Simulation summary

Compound & Space group & Functional & Enthalpy of formation [eV/atom] \\
\hline
Rb2KAg3C6 & C2/m & MACE-MPA-0 (machine-learned potential) & 0.3 \\